Computed values

Formula, Symmetry, System, Method, Surface formation energy [J/m^2]
hexagonal Pd-Ni compound PdNi5(10-10) surface, "P-62m, No. 189", 11.3 Å thick film, SevenNet-0 (machine-learned potential), 2.03
orthorhombic InAl2P2Sb(1 0 0) surface, "Imm2, No. 44", 12.3 Å thick film, DFT-PBEsol, 0.63